Calculations on tetragonal YRhInGa4 [#123] with AM05+SOC (remark: doubtful: it includes the strain energy of another functional's geometry) yield a formation energy of -0.6 eV per atom.